With DFT-HSE06, we obtain for an Os_Ga center in gallium nitride (charge +3, spin 1, about C3v symmetry, nucleus: Ga with 4 N at 1.91 to 2.07 Å, 3.27 Å from the atom with the most spin, mean of 6 alike) (remark: the isotropic part lacks core polarization) a principal ⁶⁹Ga hyperfine value (smallest in size) of 11.3 MHz, a principal ⁶⁹Ga hyperfine value (middle in size) of 11.5 MHz and a principal ⁶⁹Ga hyperfine value (largest in size) of 22.4 MHz.
With DFT-HSE06, we obtain for the (Be_Ga–Ca_Ga) defect complex in monoclinic gallium oxide (charge -1, spin 1/2, on the Ga site with 4 O at a mean 1.84 Å and the Ga site with 6 O at a mean 2.00 Å, about C1 symmetry, nucleus: Ga with 6 O at 1.92 to 2.06 Å, 2.06 Å from the atom with the most spin) (remark: the isotropic part lacks core polarization) a principal ⁶⁹Ga hyperfine value (smallest in size) of -47.2 MHz, a principal ⁶⁹Ga hyperfine value (middle in size) of -48.0 MHz and a principal ⁶⁹Ga hyperfine value (largest in size) of -48.8 MHz.